Simulation summary

orthorhombic ordered Zr0.75Ti0.25Se2 (space group Immm, no. 71) by HSE06 -> formation energy from the elements -1.31 eV per atom
tetragonal platinum lead phosphide (Pt5PbP) (space group P4/mmm, no. 123) by HSE06 -> density of states N(E) averaged over approximately EF ± 0.2 eV 0.249 states/eV per atom
tetragonal cesium magnesium cadmium phosphide (Cs2MgCdP2) (space group P-4m2, no. 115) by PET-OMat-S (machine-learned potential) -> single-crystal elastic constant C44 10.34 GPa, νH 0.221, polycrystalline longitudinal sound velocity 3.161 km s⁻¹, polycrystalline transverse sound velocity 1.891 km s⁻¹, ΘD (elastic) 199.4 K
orthorhombic intermetallic V5Co (space group Cmmm, no. 65), -0.75% biaxial strain in the (001) plane by PBEsol -> density of states N(E) averaged over approximately EF ± 0.2 eV 0.957 states/eV per atom, E_strain 1.325 meV per atom, average in-plane stress (tensile positive) -1.897 GPa
rhombohedral aluminum gallium magnesium oxide (AlGaMgO4) (space group R3m, no. 160) by LDA -> formation energy from the elements -2.62 eV per atom
monoclinic intermetallic Co2Cu5Ni5 (space group C2/m, no. 12), +0.75% biaxial strain in the (001) plane by PBEsol -> DOS spin polarization near EF -53.41 %, maximum spin magnetic moment on a single atom 1.730 Bohr magnetons, E_strain 0.807 meV per atom, average in-plane stress (tensile positive) 1.595 GPa
hexagonal tin selenide (Sn2Se) (space group P63/mmc, no. 194) by optB88-vdW (remark: doubtful) -> density of states N(E) averaged over approximately EF ± 0.2 eV 0.466 states/eV per atom
tetragonal nickel gallium silicide (Ni5GaSi) (space group P4/mmm, no. 123) by r2SCAN -> V/N 11.5 Å³/atom
RbLiHfF6 (space group P312), on the lattice of RbLiTiF6 by PBEsol -> bulk modulus B0 38 GPa
trigonal intermetallic Fe5Sn (space group P-3m1, no. 164), -4.5% biaxial strain in the (0001) plane by PBEsol+DMFT -> largest long-lived d-shell local moment in the paramagnetic state 2.123 Bohr magnetons, max. instantaneous d moment 2.479 Bohr magnetons
TaRu (space group Cmcm), on the lattice of TaCu by r²SCAN+rVV10 -> density of states N(E) averaged over approximately EF ± 0.2 eV 0.982 states/eV per atom
2H-CsNiF3, spins ferromagnetic by WC (remark: doubtful: it includes the strain energy of another functional's geometry) -> formation energy from the elements -2.13 eV per atom
orthorhombic intermetallic Pd3Au2Al (space group Cmmm, no. 65), -3% biaxial strain in the (001) plane, other dimensions held by PET-OMat-S (machine-learned potential) -> E_strain 29.15 meV per atom, average in-plane stress (tensile positive) -10.65 GPa
hexagonal intermetallic CrIr3 (space group P63/mmc, no. 194), +1.5% uniaxial strain along [0001] by r2SCAN -> density of states N(E) averaged over approximately EF ± 0.2 eV 0.703 states/eV per atom, DOS spin polarization near EF 37.98 %, maximum spin magnetic moment on a single atom 2.081 Bohr magnetons
trigonal Mg2Hg6S5Se3 (space group P3m1, no. 156), +2.4% biaxial strain in the (11-20) plane by BEEF-vdW -> E_strain 6.121 meV per atom, average in-plane stress (tensile positive) 1.517 GPa
PtPdGeSi (space group Pm) by SCAN -> density of states N(E) averaged over approximately EF ± 0.2 eV 0.248 states/eV per atom
hexagonal strontium ruthenium oxide (SrRuO3) (space group P63mc, no. 186), at 15 GPa by HSE06 -> theoretical band-gap energy 0.00 eV [expt.: SrRuO3 (Pnma) at ambient pressure: band gap = 0 eV (a metal, no gap)]
tetragonal scandium silver germanide (ScAgGe2) (space group P4/nmm, no. 129) by HSE06 -> V/N 18.1 Å³/atom
Na2Ta2Se3S (space group P3m1), +2% biaxial strain in the (0001) plane by SevenNet-l3i5 (machine-learned potential) -> V/N 20.8 Å³/atom
tetragonal intermetallic Sc2OsNi (space group P4/mmm, no. 123) by PBEsol+DMFT -> largest long-lived d-shell local moment in the paramagnetic state 0.040 Bohr magnetons, max. instantaneous d moment 0.993 Bohr magnetons, quasiparticle mass enhancement 1.073
C40 TaSi2 (space group P6422, no. 181), +1% uniaxial strain along [11-20] by MACE-MPA-0 (machine-learned potential) -> E_strain 1.818 meV per atom, uniaxial stress σ (positive in tension) 4.006 GPa
La3Cu3Sb4 (space group I-43d), at 2 GPa by PBEsol -> optical transition energy (median) 2.112 eV
tetragonal lanthanum rhodium phosphide (LaRhP) (space group I41md, no. 109) by r2SCAN -> formation energy from the elements -1.41 eV per atom
cubic francium nickel fluoride (Fr2NiF6) (space group Fm-3m, no. 225), +1.5% biaxial strain in the (001) plane by HSE06 -> theoretical band-gap energy 4.48 eV
tetragonal intermetallic Ni9AlSn2 (space group P4/mmm, no. 123), on the lattice of Pt9AlSn2 by PBEsol -> magnetic moment per atom 0.08 Bohr magnetons per atom
orthorhombic intermetallic NiAg8In5 (space group Amm2, no. 38) by PBEsol -> formation energy from the elements -0.02 eV per atom
orthorhombic hafnium titanium vanadium oxide (Hf2TiVO8) (space group Pmmn, no. 59) by PBEsol+DMFT -> largest long-lived d-shell local moment in the paramagnetic state 0.982 Bohr magnetons, max. instantaneous d moment 1.527 Bohr magnetons
monoclinic cesium uranium oxide (Cs2U2O7) (space group C2/m, no. 12), +1.5% biaxial strain in the (001) plane by LDA -> E_strain 5.366 meV per atom, average in-plane stress (tensile positive) 3.010 GPa
orthorhombic intermetallic TiCu3Al8 (space group C222, no. 21) by HSE06 -> density of states N(E) averaged over approximately EF ± 0.4 eV 0.291 states/eV per atom
cubic lanthanum lutetium selenide (La6LuSe8) (space group Fm-3m, no. 225) by PET-OMat-S (machine-learned potential) -> G_VRH 28.90 GPa, VRH Young's modulus 74.35 GPa, single-crystal elastic constant C11 138.8 GPa, single-crystal elastic constant C12 17.56 GPa, single-crystal elastic constant C44 16.71 GPa, νH 0.286
trigonal TaRe2S2Se4 (space group P3m1, no. 156) by r²SCAN+D3(BJ) -> theoretical density 8.363 g cm⁻³, average nearest-neighbor distance 2.494 Å, lattice parameter a 3.361 Å, lattice parameter c 18.95 Å, average distance from the Re site to its 6 nearest neighbors 2.504 Å
rhombohedral chromium nitride (Cr3N2) (space group R-3c, no. 167) by PBEsol -> V/N 8.8 Å³/atom